aqueous conversion of [Ru(P2O7)(H2O)4]⁻ (octahedral, doublet, ligand bound by 2 phosphoryl O) to [Ru(HP2O7)(OH)(H2O)3]⁻ (octahedral, doublet, ligand bound by 2 phosphoryl O, protonated at phosphoryl O), balanced by liquid water; ligand, in any protonation state: pyrophosphate
functional: LC-ωPBE-D3(BJ)/SMD//B3LYP-D4 with no outer waters
remark: not checked against measurements
standard Gibbs free energy change at 25 °C: -3.5 kJ/mol

near-interface V_O in a SiO2/Si3N4 stack, 4.0 Å into the amorphous SiO2 from interface 1, at a site bonded to 2 Si, Fermi level at the VBM of amorphous Si3N4, against O2 molecules
functional: HSE06
remark: one site in one model; not checked against measurements
formation energy of the 0 charge state: 4.74 eV

NO adsorbed on α-cristobalite SiO2(101) with 2.4 OSiMe3 and 2.4 OH per nm², coverage 0.61 per nm², intact
functional: r2SCAN+rVV10
remark: not checked against measurements; one of several forms of this termination; at best metastable, as a reacted form is lower in r2SCAN+rVV10
energy of adsorption, negative when adsorption is favorable: -0.26 eV

gas-phase reaction Ti(N(CH3)2)4 → TiH(N(CH3)2)3 + CH3NCH2
functional: ωB97M-V//PBE0-D3(BJ)
remark: not checked against measurements
enthalpy of reaction at 298 K: 184.2 kJ/mol

bare amorphous HfO2, reaction MoO2Cl2 → MoO2Cl* + Cl* at a full inhibitor layer of butanethiol (bound by BuSH → C4H9S* + H*; 0.8 per nm²), 1.19 nm² cell, gas at 10 Pa
functional: transition-state theory on HSE06-D3(BJ)//r2SCAN+rVV10
remark: not checked against measurements; an unconfirmed saddle; one patch of a glass that a learned potential made; with estimated vibrations
activation energy of the reaction from the adsorbed state, from the local Arrhenius slope at 400 °C: 1.15 eV
log10(k/s⁻¹) from the adsorbed state at 400 °C: 4.6
log10(k_rev/s⁻¹) at 400 °C: 3.8
log10 of the gross forward rate per site in s⁻¹ at 400 °C, not corrected for the reverse reaction: 4.0

aqueous cleavage of the Si-O bond of SiF2-O in the ring SiF2O(SiH2O)2 (a cluster model of strained SiO2) by water, 3 further explicit waters, in pure water, associative path
functional: PBE0-D3(BJ)/SMD//B3LYP-D4
remark: this method missed its lab check
ΔG‡ at 25 °C (maximum rise in G from the reactants or any prior minimum): 40.0 kJ/mol
base-10 logarithm of the per-bond Eyring rate (s⁻¹) in neat water at 25 °C: 5.8

theta-Al2O3, vacant aluminum site, charge +1, spin 1, on the Al site with 4 O at a mean 1.77 Å, about C1 symmetry, nucleus: Al with 5 O at 1.79 to 1.95 Å, part of the defect, 3.49 Å from the atom with the most spin
functional: PBEsol on HSE06 geometries
remark: the state is in doubt
aluminum-27 nuclear quadrupole coupling eQV_zz/h: -8.63 MHz
spin density integrated over the atom's Voronoi cell: -0.002 electrons

bare Ir(111), N atom (bonded to 2 C and Ti) of intact adsorbed Ti(NMe2)4, coverage 0.98 per nm²
functional: r2SCAN on r2SCAN+rVV10 geometries
remark: the hole is probably overscreened in this small cell; a charge-transfer final state, so the main line may lie higher
net Bader charge of the core-ionized nitrogen atom, core-hole charge included: -1.17 e
Bader electrons gained by the adsorbate upon core-hole creation (overestimates the charge transfer): 0.75

gaseous BMe2(O2CH)⁻, doublet, anion of: (formato)dimethylborane
functional: ωB97X-D3(BJ)
remark: the ion is at best metastable
Hirshfeld atomic charge of B: 0.11 e
Hirshfeld charge q(CH3) of each methyl ligand: -0.21 e
Hirshfeld charge on the formato ligand: -0.69 e
unpaired spin population on boron from Hirshfeld analysis: 0.02
unpaired spin population on each methyl ligand from Hirshfeld analysis: 0.02
Hirshfeld spin population on the formato ligand: 0.95

Si, substitutional manganese atom, charge +1, spin 1, about Td symmetry, nucleus: Si with 4 Si at 2.36 Å, 7.69 Å from the atom with the most spin, mean of 12 alike
functional: r2SCAN on HSE06 geometries
remark: may be spin-contaminated
spin density integrated over the atom's Voronoi cell: -0.010 electrons

ionizing electron–Ir(CO)(PH3) collision producing Ir(PH3) + CO⁺ + 2e in the gas phase
functional: r2SCAN-D4//ωB97X-D3(BJ)
remark: not checked against measurements
thermochemical threshold Eth(0 K): 16.53 eV

AlN(0001) surface terminated by NH2 on three quarters of the top Al and by NH3 on the remaining quarter, reaction N-H* + Si(nPr)(OMe)3 → N-Si(nPr)(OMe)2* + MeOH (Si(nPr)(OMe)3 = trimethoxy(propyl)silane), 1.00 nm² cell
functional: HSE06-D3(BJ)//r2SCAN+rVV10
remark: r2SCAN+rVV10 missed its lab check on barriers; a higher saddle may lie on the way; the polar slab has an unscreened field
activation energy Ea referenced to the adsorbed state: 1.64 eV
ETS − E(separated reactants): 0.83 eV

La-doped polar orthorhombic Hf0.5Zr0.5O2 (Pca2₁) with La on 6.25% of cation sites and charge-compensating vacancies on 1.56% of O sites, clamped to the polar phase's (111) plane at +1% biaxial strain, in its own lowest orientation, one quasi-random Hf15Zr15La2O63 cell
functional: r2SCAN+rVV10
remark: not checked against measurements
total energy relative to the ferroelectric orthorhombic (Pca2_1) film: 0.0 meV per formula unit

gas-phase reaction SiBr3CH3 → SiBr2CH2 + HBr
functional: transition-state theory on ωB97M(2)//PBE0-D3(BJ) with Lindemann falloff
remark: the same calculation in ωB97M-V missed its lab check on main-group rates
log10 of the first-order rate constant in s⁻¹ at 300 °C under 100 Pa of N2: -16.4

gas-phase conversion of SiH2I2 to SiHI2NHNH2 via protonolysis by N2H4 with release of H2
functional: CCSD(T)//ωB97X-D3(BJ)
ΔH_rxn at 298 K: -58.9 kJ/mol

P21/c monoclinic phase of HfO2 with Ce dopants occupying 6.25% of cation sites, clamped to the polar phase's (001) plane at 0% biaxial strain, in its own lowest orientation, one quasi-random Hf30Ce2O64 cell
functional: HSE06 on r2SCAN+rVV10 geometries
remark: not checked against measurements
theoretical VBM–CBM gap (counting any defect levels): 4.17 eV